Simulation summary

| Compound | Symmetry | System | Method | Remark | K_0 [GPa] |
|---|---|---|---|---|---|
| trigonal LaSnSbO6 | P-31c | - | MACE-MPA-0 (machine-learned potential) | - | 124 |
| tetragonal La2Ir3CuAl4 | P-4m2 | - | DFT-r2SCAN | - | 124 |
| rhombohedral ordered CoGa0.75Al0.25 | R-3m | - | MACE-MPA-0 (machine-learned potential) | - | 182 |
| orthorhombic Nb3AlN | Cmcm | constrained to the Nb3GaN lattice | DFT-PBEsol | - | 221 |
| cubic Nb2MoRu | Fm-3m | - | DFT-PBEsol | - | 250 |
| monoclinic Mg2V2O7 | C2/m | - | DFT-PBEsol | - | 114 |
| trigonal CoNi2Sn3 | P-3m1 | - | DFT-r2SCAN | - | 131 |
| orthorhombic MnRhNiGa | Pmmm | - | DFT-r2SCAN | - | 177 |
| monoclinic AuPt5 | C2/m | pressurized to 16 GPa | DFT-PBEsol | - | 350 |
| tetragonal Ta2In | I4/mmm | - | DFT-r2SCAN | - | 154 |
| triclinic BaPb | P-1 | - | DFT-r2SCAN | - | 27 |
| rhombohedral SrMg2Au2Al2 | R-3m | - | DFT-PBEsol | - | 58 |
| hexagonal Sc2InTe | P63/mmc | - | PET-OMat-S (machine-learned potential) | - | 61 |
| Pd2Sb | Cmc21 | - | DFT-PBEsol | - | 151 |
| orthorhombic InB3N4 | Amm2 | - | GFN1-xTB (tight binding) | doubtful: it relaxed to a cell whose proportions differ from the given one's by over 8% | 91 |
| orthorhombic Al6AsSb5 | Pmm2 | - | DFT-r2SCAN | - | 58 |
| hexagonal RbHgCO3F | P-6m2 | - | SevenNet-0 (machine-learned potential) | - | 49 |
| Sr3Mg2Ag2As4 | P-3m1 | - | PET-MAD-S 1.6 (machine-learned potential) | - | 51 |
| tetragonal AgTl5 | I4/mcm | - | DFT-PBEsol | - | 38 |
| hexagonal HfTaAl | P63/mmc | constrained to the HfZrAl lattice | DFT-PBEsol | - | 103 |
| BaPbCl4 | P4/mmm | - | PET-MAD-S 1.6 (machine-learned potential) | - | 38 |
| rhombohedral Mg4Pd3Cd | R-3m | constrained to the Mg4Pd3Zn lattice | PET-OMat-S (machine-learned potential) | - | 97 |
| MgCd2Zn2O5 | P1 | - | DFT-PBEsol | doubtful: it relaxed to a cell whose proportions differ from the given one's by over 8% | 119 |
| cubic CaSnS3 | Pm-3m | pressurized to 12 GPa | DFT-r2SCAN | - | 117 |